{"formula": "monoclinic MgLi₃GeP₃", "sg": "#9", "xc": "LAK", "calculated minimum direct gap minus fundamental gap with the LAK functional [eV]": 0.06}
{"formula": "tetragonal LuS₂", "sg": "#129", "xc": "vdW-DF3-opt2", "enthalpy of formation [eV/atom]": -1.73}
{"formula": "InAl3As4", "sg": "P-43m", "xc": "Boltzmann equation in the hybrid HSE06", "wave-like tunneling fraction of κL at room temperature from the Boltzmann transport equation with HSE06 [%]": 1.00, "max-to-min anisotropy ratio of the phonon thermal conductivity at room temperature from HSE06 BTE calculations": 1.00, "lattice thermal conductivity along the least conductive direction at room temperature (BTE, HSE06) [W/(m·K)]": 31.31, "average phonon linewidth-to-frequency ratio at room temperature from the Boltzmann transport equation with HSE06 [%]": 0.40, "average lattice thermal conductivity at room temperature from the Boltzmann transport equation (HSE06) [W/(m·K)]": 31.31, "directionally averaged HSE06 κL at room temperature with 20 nm grains [W/(m·K)]": 4.9}
{"formula": "rhombohedral ordered Sn₀.₇₅Ge₀.₂₅S", "sg": "#146", "xc": "r2SCANh", "net magnetization [μ_B/atom]": 0.00}
{"formula": "orthorhombic AlIn₂N₃", "sg": "#36", "xc": "r2SCANh", "remark": "without LO-TO splitting", "highest Γ-point phonon frequency [cm⁻¹]": 706}
{"formula": "HgP4", "sg": "R-3m", "xc": "HSE06+D3", "calculated Eg (direct) [eV]": 0.82, "density ρ [g/cm3]": 5.14, "decomposition energy ΔEd (compound minus competing phases) [meV/atom]": 73}
{"formula": "tetragonal VCuLi₂S₄", "sg": "#121", "xc": "r²SCAN", "bulk modulus K [GPa]": 47}
{"formula": "tetragonal MgTb₄As₄Te", "sg": "#82", "xc": "r²SCAN", "volume per atom [Å3/atom]": 25.2}